Crystal & Case & Theory & TS bond length of the new Ge-Se bond [Å] & TS bond length of the new Si-O bond [Å] & Saddle-point distance R(Se···Si) of the bond broken in the reaction [Å] & Saddle-point distance R(Ge···O) of the bond broken in the reaction [Å] \\
\hline
α-cristobalite SiO2(101) with 4.9 single silanols per nm² & reaction O-Ge(OMe)3* + Se(SiMe3)2 → O-Ge(OMe)2(Se(SiMe3))* + SiMe3(OMe) (ligand swap with a co-reactant; following O-H* + Ge(OMe)4 → O-Ge(OMe)3* + MeOH; the grafted Ge is bonded to one O of the surface), 1.63 nm² cell & r²SCAN+rVV10 & 2.48 & 2.02 & 2.51 & 1.93 \\